Calculated properties

[HSE12+SOC] TiSi2 [P3212], Mo substituting for Si, 1 in 18: average DOS within approximately ±0.4 eV of the Fermi level = 0.330 states/eV per atom
[DFT (PBEsol)] NiFe5 [C2/m, monoclinic], (010) facet, 3.6-Å-thick slab (remark: not the ground state): WF = 4.07 eV
[r2SCAN meta-GGA] Bi3Te2S [P-3m1, trigonal], Li incorporated on the Bi sublattice (Li_Bi) (next to 6 Te), 1 out of 18 (remark: doubtful: it includes the strain energy of another functional's geometry): energy of substitution = -0.87 eV
[r2SCAN meta-GGA] NaHS (sodium hydrogen sulfide) [R3m, rhombohedral], Sb incorporated on the S sublattice (Sb_S), 1 out of 12: energy of substitution = 3.39 eV